Computed values

Calculations on monoclinic HgAl2Se2Te2 (No. 5) with HSE06 yield a crystal density of 5.356 g/cm3, an avg. NN distance r_NN of 2.518 Å, a cell length a of 8.396 Å, a cell length b of 11.28 Å, a unit-cell edge length c of 6.011 Å and a lattice angle β of the conventional cell of 133.3 deg.